N-site-doped AlN (P63mc, [Te]/([Te]+[N]) = 2.78%, N_Te = 1.3×10²¹ cm⁻³), dopants neutral and periodically arranged, cell fixed at undoped r2SCAN, Wyckoff site symmetry m, no SOC by r2SCAN (remark: not checked against measurements; the valence band edge is ill-defined) -> computed centroid of the second-lowest majority-spin impurity band in the band gap, measured from the valence band maximum 3.70 eV, computed second-lowest majority-spin gap impurity band minimum relative to the VBM 3.53 eV, computed E$_{top}$ of the second-lowest majority-spin gap impurity band, referenced to E$_V$ 3.77 eV, occupation of the second-lowest majority-spin in-gap impurity band 100 %, percentage of the second-lowest majority-spin gap impurity band residing on the Te atom 0.0 %, projection of the second-lowest majority-spin in-gap impurity band onto the atoms adjacent to Te 24 %
1.3×10²¹ cm⁻³ V-doped SiC (polytype 4H, P63mc, Si-site dopant fraction 2.78%), charge-neutral periodic doping, quasicubic site bonded to 4 carbon atoms, cell fixed to the undoped r2SCAN lattice, dopant site symmetry m, no spin-orbit interaction by LAK on r²SCAN geometries (remark: not checked against measurements; another form is close in energy, and other methods may prefer it) -> computed centroid of the second-lowest majority-spin impurity band in the band gap, measured from the valence band maximum 2.07 eV, computed second-lowest majority-spin gap impurity band minimum relative to the VBM 1.98 eV, computed E$_{top}$ of the second-lowest majority-spin gap impurity band, referenced to E$_V$ 2.13 eV, occupation of the second-lowest majority-spin in-gap impurity band 0.0 %, percentage of the second-lowest majority-spin gap impurity band residing on the V atom 85 %, projection of the second-lowest majority-spin in-gap impurity band onto the atoms adjacent to V 3 %